First-principles data

With r²SCAN+U, we obtain for Mn4Ti3Ge5O20 (space group P-1) a shear modulus of elasticity of 62 GPa and an E of 162 GPa.
With r²SCAN+rVV10, we obtain for Sc₄SnSb₃ (space group Pm3̄m) a volume per atom of 25.2 Å³/atom.